Compound  Space group  System  Theory  Remark  Result
NaCl-type Zn0.67Mg0.33O with Ca substituting 8.33% of the cations  -  stress-free, one quasi-random Zn28Mg16Ca4O48 cell  HSE06 on r2SCAN+rVV10 geometries  not checked against measurements  highest occupied level relative to that of the wurtzite phase, aligned at the anions 0.39 eV; CBO with respect to the wurtzite phase (anion-aligned, positive if higher than in wurtzite) 0.57 eV
ZnTe  F-43m  Bi on Zn's site, in its lowest form at each charge  r2SCAN meta-GGA  not checked against measurements  defect relaxation volume in charge state +1 at E_F = E_VBM 32.7 Å^3; relaxation volume in charge state +1 with the Fermi level at the conduction band minimum 48.8 Å^3; linear strain dependence of the formation energy under in-plane biaxial tension on (001), defect charge +1, Fermi level pinned at the valence band edge -93 meV/%; ∂E_form/∂ε for [110] uniaxial loading with free lateral relaxation, tensile strain positive, charge +1, Fermi energy at the VBM -46 meV/%
hexagonal La2O3  P-3m1  (N_O + Si_La) complex, charge +3, spin 1/2, on the O site with 4 La at a mean 2.39 Å, about C1 symmetry, nucleus: La with 6 O at 2.30 to 2.71 Å and 1 N at 2.71 Å, 2.71 Å from the atom with the most spin  HSE06 hybrid DFT  the isotropic part lacks core polarization  isotropic HFCC for lanthanum-139 -9.40 MHz; lanthanum-139 axial hyperfine parameter b (with A∥ = a + 2b) 2.79 MHz
splitting of surface-bound AlH(CH3)2 into adsorbed Al(CH3)2 and one hydrogen adatom on the aluminum-terminated (110) face of Al3Ti precovered with 10.0 chlorine atoms per square nanometer  -  1.4 nm² cell  rev-vdW-DF2  this method puts whole depositions too far uphill; the surface itself rearranges; an adsorbed state may be short-lived; the layer rearranges into a lower form than its reference; the layer has a lower arrangement that the search missed; may include a further rebuilding of the surface  reaction energy relative to isolated adsorbed species, without coadsorbate interactions -0.52 eV